Computed values

Compound	Space group	Functional	Result
CoMnFeO₄ (cobalt manganese iron oxide)	C2/c, No. 15	PBE+U	net magnetization 0.86 Bohr magnetons per atom
GeSb₂Se₄	R3̄m, No. 166	DFT (r2SCAN)	mean density of states in a window of roughly ±0.2 eV centred on E_F 0.221 states/eV per atom